ZrAgAl2 in #123 | r²SCAN | density of states within about 0.2 eV of the Fermi energy: 0.359 states/eV per atom | average Fermi velocity: 6.217 10⁵ m/s
TiIr in Cmcm | r²SCAN | density of states within about 0.2 eV of the Fermi energy: 0.773 states/eV per atom
La2Co4AsP3 in Amm2 | BLYP | density of states within about 0.2 eV of the Fermi energy: 0.682 states/eV per atom | spin polarisation of the electronic states near the Fermi level: 19.18 % | max. atomic spin moment ms: 0.602 μ_B
NbAl2C2 in #166 | r²SCAN | density of states within about 0.2 eV of the Fermi energy: 0.248 states/eV per atom
WV2Si6 in #21 | HSE | density of states within about 0.2 eV of the Fermi energy: 0.210 states/eV per atom
Ca2Pt2Ga in #71, fixed Ca2Pt2Sn cell | WC | density of states within about 0.2 eV of the Fermi energy: 0.450 states/eV per atom
ZrNi2Si2 in #139, biaxial ε∥ = +2.4%, (001) plane | GGA-PBEsol | density of states within about 0.2 eV of the Fermi energy: 0.531 states/eV per atom | energy relative to the unstrained structure: 10.79 meV/atom | mean biaxial stress (tension positive): 5.220 GPa
Sc2InS in #166 | LDA (VWN) | density of states within about 0.2 eV of the Fermi energy: 0.521 states/eV per atom | average Fermi velocity: 4.071 10⁵ m/s
WC-type tantalum(IV) carbide | WC | density of states within about 0.2 eV of the Fermi energy: 0.831 states/eV per atom | average Fermi velocity: 3.665 10⁵ m/s
IrGa2 in #189 | GGA-PBEsol | density of states within about 0.2 eV of the Fermi energy: 0.325 states/eV per atom
Co4Al3Ge in #123, ε_biax = -3% in the (001) plane, all other strains zero | LDA | density of states within about 0.2 eV of the Fermi energy: 0.607 states/eV per atom | spin polarisation of the electronic states near the Fermi level: 2.90 % | max. atomic spin moment ms: 0.342 μ_B
Sc3GaO in Pm-3m | WC | density of states within about 0.2 eV of the Fermi energy: 0.579 states/eV per atom